Computed values

Y₂Au₂In (P4/mbm, tetragonal), neutral indium vacancy / r²SCAN / change of the net moment by a vacancy: 0.00 μB
Na₃PtAg₂Sn₃(112̄1) surface (P6̄2m, hexagonal) / r²SCAN / surface energy: 0.6 J/m2
AuSn₃Se₂ (I4/mmm, tetragonal) / r²SCAN+rVV10 / volume: 25 Å³/atom
SrCaSc2Sb2S2 (I4/mmm) / r²SCAN / bulk modulus: 60 GPa
ordered W₀.₅Mo₀.₅O₃ (P2₁/m, monoclinic) / HSE / calculated band gap: 2.6 eV
Ti₂BN (P6₃mc, hexagonal) / r²SCAN / formation energy: -1.4 eV/atom
CuAgAl(1 1 1) surface (P4/nmm, tetragonal) / r²SCAN / work function: 4.2 eV
Ba5Ta4O14 (Amm2) / r²SCAN / shear modulus: 55 GPa / Young's modulus: 146 GPa
Li₄ZnGe₂Te₃S₄ (Cc, monoclinic) / r²SCAN+rVV10 / volume: 24 Å³/atom
NiFe₂O₄(1 0 0) surface (I4̄2d, tetragonal) / r²SCAN / surface energy: 1.4 J/m2
Ba₂SrUO₆ (Fm3̄m, cubic) / HSE / calculated band gap: 4.3 eV
PtGeSbS₄Cl₃ (P1̄, triclinic) / r²SCAN+rVV10 / formation energy: -0.7 eV/atom
TlCuZn₁₂S₁₄(145̄0) surface (R3, rhombohedral) / r²SCAN / surface energy: 0.5 J/m2
Nb₅Pb₂Te₂(0 0 1) surface (I4/mmm, tetragonal) / r²SCAN+rVV10 / surface energy: 0.3 J/m2
Ni4Zn3Te (P4/nmm) / r²SCAN / volume: 14 Å³/atom
GdY₁₇Ga₆O₃₆ (P1, triclinic) / r²SCAN / shear modulus: 68 GPa / Young's modulus: 177 GPa
Cs2Li3WAs3Se (P21/c) / r²SCAN / magnetic moment: 0.0 μB/atom
CrCoB (Pnma, orthorhombic) / GGA-PBEsol / formation energy: -0.4 eV/atom
NaInSe₂ (R3̄m, rhombohedral) / DD-r²SCANH with spin-orbit coupling / excess of the least direct gap over the band gap by DD-r2SCANH: 0.28 eV
Sn₅As₆ (R3̄m, rhombohedral) / r²SCAN / density: 6.51 g/cm³ / energy above competing phases: 55 meV/atom / cohesive energy: 3.06 eV/atom / states at Fermi level: 0.39 per eV per atom
Ni₄TaW₃O₁₆ (P2, monoclinic) / r²SCAN (remark: the magnetic order is undecided) / largest atomic moment: 1.49 μB / magnetisation: 0.32 T / size of the spin polarisation at Fermi level: 74 % / lead of parallel spins over the best other order: 0.0 meV per magnetic atom
ZrTa₂B₄Bi₂ (Immm, orthorhombic) / r²SCAN / volume: 16 Å³/atom
GaCrO₄ (Cmcm, orthorhombic) / HSE / calculated band gap: 2.2 eV
TaNb (Cmmm), (021) surface / r²SCAN / surface energy: 2.6 J/m2